* the reaction Ru(cyclo[C(CHCH3)CHCHCHCH])* → Ru* + cyclo[C(CHCH3)CHCHCHCH]* on Al-terminated RuAl(100) precovered with 7.4 Al per nm², 1.07 nm² cell: rev-vdW-DF2 (remark: this method puts whole depositions too far uphill; an adsorbed state may be short-lived) reaction energy E_rxn, non-interacting separate adsorbates 1.12 eV
* CH3C(C)CC(CH)CH3* dissociation into CH3C(C)CH* and CH3CC* on Ru(10-11): optB88-vdW//rev-vdW-DF2 (remark: not checked against measurements) reaction energy E_rxn, non-interacting separate adsorbates -0.41 eV
* Mo(110) at a terrace loading of 3.6 Br/nm², etch step *MoBr + *Br → MoBr2(g) (the Mo is an adatom, and takes Br from the terrace), in-plane supercell area: 1.12 nm2: RPBE//r²SCAN+rVV10 (remark: not checked against measurements; the open-shell product is less sure) ΔE to the separated products 4.38 eV, desorption energy of the product molecule 4.60 eV
* clean copper (111) surface, reaction CH3S* + H2 → MeSH + H* at a full inhibitor layer of methanethiol (bound by MeSH → CH3S* + ½ H2; 6.1 per nm²), 1.48 nm² periodic slab model: optB88-vdW//r²SCAN+rVV10 (remark: r2SCAN+rVV10 missed its lab check on layers' densities and losses) energy of the adsorbed products relative to the separated reactants 0.50 eV, reaction energy including product desorption, relative to the separated reactants 1.12 eV, energy of the separated products relative to the separated reactants, with surface annealing 0.91 eV, desorption energy E_des of the gas-phase product 0.63 eV
* clean cobalt (0001) surface, reaction Ta(NMe2)5 → Ta(NMe2)4* + NMe2* (Ta(NMe2)5 = pentakis(dimethylamido)tantalum), 0.84 nm² periodic slab model: rev-vdW-DF2//r²SCAN+rVV10 (remark: not checked against measurements) annealed-surface reaction energy, separated reactants to adsorbed products -1.00 eV
* non-crystalline Al2O3 with 7.2 surface OH groups per square nanometer, reaction O-H* + Ru(EtCp)2 → O-Ru(EtCp)* + EtCpH (Ru(EtCp)2 = bis(ethylcyclopentadienyl)ruthenium) at a full inhibitor layer of acetylacetone (enol) (bound by Hacac + OH* → C5H7O2* + H2O; 3.6 per nm²), less one molecule per cell,, 1.11 nm² periodic slab model: rev-vdW-DF2//r²SCAN+rVV10 (remark: not checked against measurements; one patch of a glass that a learned potential made; the separated products may be too high; the slab has a lower form) reaction energy including product desorption, relative to the separated reactants 2.70 eV
* non-crystalline TiO2 with 4.1 surface OH groups per square nanometer, reaction Ru(tmm)(CO)3 → Ru(tmm)(CO)2* + CO (Ru(tmm)(CO)3 = tricarbonyl(trimethylenemethane)ruthenium) at a full inhibitor layer of 3-hexyne (bound by hexyne + H* → C6H11*; 2.7 per nm²), less one molecule per cell,, 1.46 nm² periodic slab model: rev-vdW-DF2//r²SCAN+rVV10 (remark: not checked against measurements; one patch of a glass that a learned potential made; the separated products may be too high) reaction energy including product desorption, relative to the separated reactants 0.74 eV
* Cu2O(100) with 5.6 bridging OH per nm² (a model of copper's native oxide), carrying the product of O-H* + MoCl5 → O-MoCl4* + HCl, reaction MoCl4* + H2 → MoHCl3* + HCl, 1.43 nm² periodic slab model: optB88-vdW//r²SCAN+rVV10 (remark: not checked against measurements) energy of the adsorbed products relative to the separated reactants 1.07 eV, reaction energy including product desorption, relative to the separated reactants 1.37 eV, desorption energy E_des of the gas-phase product 0.30 eV
* SiClOC(CH3)(CHC(CH3)(O))_ads → acac_ads + SiCl_ads on PtSi(011) (Si termination, b < a < c), acac: acetylacetonate: rev-vdW-DF2 (remark: not checked against measurements) reaction energy E_rxn, non-interacting separate adsorbates 0.67 eV
* SiF* dissociation to F* and Si* on the Rh(111) surface: optB88-vdW//rev-vdW-DF2 (remark: not checked against measurements) reaction energy E_rxn, non-interacting separate adsorbates 1.76 eV
* amorphous WO3, OH coverage 4.1 nm⁻² (native WOx model), reaction [C2H3O2]* + MoO2Cl2 → Cl* + [C2H3O2]MoO2Cl at a full inhibitor layer of acetic acid (bound by AcOH + OH* → C2H3O2* + H2O; 3.4 per nm²), less one molecule per cell,, 1.46 nm² periodic slab model: r²SCAN+rVV10 (remark: not checked against measurements; one patch of a glass that a learned potential made) energy of the adsorbed products relative to the separated reactants -0.88 eV, reaction energy including product desorption, relative to the separated reactants 0.01 eV
* the reaction Ti(CH3NCH2)* → Ti* + CH3NCH2* on Si-terminated C49-TiSi2(021) (axes a < c < b): r²SCAN+rVV10//rev-vdW-DF2 (remark: this method puts whole depositions too far uphill) reaction energy E_rxn, non-interacting separate adsorbates 0.37 eV
* SiO2 (amorphous, Si:OH = 6:1, model formula Si36O75H6), reaction Si-OH + H2 → Si-H + H2O of one molecule with one Si-OH bond, attack at Si in 4-fold O coordination, leaving O attached to 1 H and 1 Si with a bond angle of 118°, at one 1.62 Å bond selected for a low-energy TS: rev-vdW-DF2 on r²SCAN+rVV10 geometries (remark: the same calculation in r2SCAN+rVV10 missed its lab check on reaction energies; the glass is a bond-switching model) E(reacted glass) + E(gas-phase by-product) − E(pristine glass) − E(gas-phase reactant) 1.09 eV
* cyclo[CH(O)CHCHCHCH]* → CHCHCHCHCHO* on Ni(111): rev-vdW-DF2 (remark: not checked against measurements) reaction energy E_rxn, non-interacting separate adsorbates -0.24 eV
* amorphous HfO2 with 6.7 OH per nm², reaction O-H* + HfI4 → O-HfI3* + HI at a full inhibitor layer of bis(dimethylamino)dimethylsilane (bound by SiMe2(NMe2)2 + H* → SiC4H12N* + C2H7N; 1.7 per nm²), 1.19 nm² cell: r²SCAN+rVV10 (remark: not checked against measurements; includes a rearrangement of the surface; one patch of a glass that a learned potential made; other bonds change too) reaction energy including product desorption, relative to the separated reactants -2.38 eV
* Mo(NH2)I2*-to-Mo(HI)(NH)I* conversion on Mo/N-terminated beta-Mo2N(001): r²SCAN+rVV10//rev-vdW-DF2 (remark: this method puts whole depositions too far uphill; the program warned about an electronic state) reaction energy E_rxn, non-interacting separate adsorbates 2.46 eV
* non-crystalline Si3N4 with 4.3 surface NH2 and 4.3 surface NH per square nanometer, reaction N-H* + TaCl5 → N-TaCl4* + HCl, 1.16 nm² periodic slab model: rev-vdW-DF2//r²SCAN+rVV10 (remark: not checked against measurements; its edge-sharing tetrahedra may be unusually reactive; one patch of a glass that a learned potential made; the slab has a lower form) reaction energy including product desorption, relative to the separated reactants -0.61 eV
* bare W(110), reaction [C5H14NSi]* + HfI4 → I* + [C5H14NSi]HfI3* at a full inhibitor layer of (dimethylamino)trimethylsilane (bound by SiMe3(NMe2) → SiC5H14N* + ½ H2; 2.0 per nm²), 1.48 nm² cell: r²SCAN+rVV10 (remark: not checked against measurements) energy of the adsorbed products relative to the separated reactants -0.56 eV
* reaction Ti(N(CH3)2)2(NH2)Cl2* → Ti(N(CH3)2)2(NH2)Cl* + Cl* on N/Ti-terminated TiN(100): RPBE//rev-vdW-DF2 (remark: this method puts whole depositions too far uphill) reaction energy E_rxn, non-interacting separate adsorbates -0.17 eV
* splitting of chemisorbed CH2NH into adsorbed CH2N and a hydrogen adatom on Si-terminated MoSi2(112) with the tetragonal structure: RPBE//rev-vdW-DF2 (remark: not checked against measurements) reaction energy E_rxn, non-interacting separate adsorbates -0.09 eV
* otherwise clean Si(001)-2×1, with one Ge atom just under the site, reaction BH2* → BH* + H* (decomposition of an adsorbed fragment; the group's H moves to a surface Si atom that is three or more bonds from its site, and its B atom bonds to a surface Si atom that is two bonds from its site) at the two atoms of one dimer (Si-BH2 and Si-H), 2.36 nm² cell: RPBE//r²SCAN+rVV10 (remark: not checked against measurements; the path was followed in a higher electronic state; the surface rearranged as it relaxed) energy of reaction -0.28 eV
* clean platinum (111) surface, reaction HfCl4 → HfCl3* + Cl* at a full inhibitor layer of aniline (bound by aniline → aniline*; 1.8 per nm²), 1.67 nm² periodic slab model: r²SCAN+rVV10 (remark: not checked against measurements) energy of the adsorbed products relative to the separated reactants -2.03 eV
* loss of one H atom from adsorbed CH3C(CH)NCHCHNC(CH2)CH3 to the Al/Ni-terminated NiAl(110) surface, leaving CH3C(CH)NCHCHNC(CH)CH3* and H*: rev-vdW-DF2 (remark: not checked against measurements) reaction energy E_rxn, non-interacting separate adsorbates -0.13 eV
* otherwise Cl-saturated Si(001)(2×1), reaction H* + H* → H2(g) (recombinative desorption) at the two atoms of one dimer (Si-H and Si-H), 2.36 nm² simulation cell: HSE06-D3(BJ)//r²SCAN+rVV10 (remark: not checked against measurements) E_rxn to fully separated products 2.25 eV, E_rxn, adsorbed final state, no desorption 2.13 eV, desorption energy E_des (gaseous product) 0.12 eV